Simulation summary

monoclinic Sr₂CaLaO₄ [P2/m] was studied in r²SCAN, where its formation energy equals -2.99 eV/atom.

monoclinic Cs₃CeU₂S₆ [C2/m] was studied in r2SCAN+rVV10, where its electron mass (along b) equals 0.39 m_e, its electron mass (along a) equals 0.43 m_e and its electron mass (normal to the ab plane) equals 0.63 m_e.

Within r²SCAN, Ca4Pt2Ag [R-3m] is found to have an interband ε2 (3 eV) of 6.1 and an interband ε2 (5 eV) of 4.8.

Within r²SCAN, tetragonal Nb₂RhPt [P4/mmm] is found to have a mean Bader charge (Nb) of 1.09 e, a mean Bader charge (Rh) of -0.81 e and a mean Bader charge (Pt) of -1.37 e.

Within r²SCAN, tetragonal Li₄RhH₄ [I4/m] is found to have an elastic constant (C16) of -19.0 GPa.

rhombohedral Pt₆Ga₈Al [R3̄] was studied in r²SCAN, where its calculated band gap equals 0.00 eV.

Within r²SCAN, orthorhombic Ti₆NbIr₅ [Cmmm] is found to have a colour CIELAB (L*) of 83, a colour CIELAB (a*) of -1, a colour CIELAB (b*) of 8 and a colour CIELAB (C*) of 8.

rhombohedral Sc₄Ru₃Ge [R3̄m] was studied in r²SCAN, where its wavelength (dip in reflectance) equals 560 nm and its reflectance (dip in reflectance) equals 42 %.

Within r2SCAN+rVV10, Rb2TcCl5F [I4mm] is found to have an electrons per atom (filled shells, F 2p) of 5.6 and a band centre from the valence band top (filled shells, F 2p) of -3.65 eV.

Within r²SCAN, SrMg4Al [Pmma] is found to have an absorption of a small sphere in water (400 to 700 nm) of 11 μm²/μm³ and an absorption of a small sphere in water (700 to 1350 nm) of 2.8 μm²/μm³.

rhombohedral Nb₃Fe₈Ir [R3m] was studied in r²SCAN, where its site moments (Ir) equals 0.58 μB.

cubic Fr₂NaAcF₆ [Fm3̄m] was studied in r2SCAN shifted to the HSE06 gap, where its refractive index at long wavelengths equals 1.54, its electronic permittivity equals 2.38, its refractive index at 589 nm equals 1.55, its Abbe number equals 81, its onset of direct absorption at 1 per μm equals 8.15 eV and its calculated onset above band gap equals 0.40 eV.